Crystal  Space group  Method  Result
NaCaLa6Al12Th8Si12O20  #166  DFT (r2SCAN)  density 5.62 g/cm³; energy above competing phases 126 meV/atom; cohesive energy 6.02 eV/atom; states at Fermi level 0.05 per eV per atom
Hf2ZrO3  P-62m  DFT (r2SCAN)  density 10.89 g/cm³; energy above competing phases 44 meV/atom; cohesive energy 7.33 eV/atom
Si2TeS  P1  r2SCAN+rVV10  density 3.44 g/cm³; energy above competing phases 78 meV/atom; cohesive energy 4.05 eV/atom
WSi2O6  #15  r2SCAN+U  density 5.02 g/cm³; energy above competing phases 84 meV/atom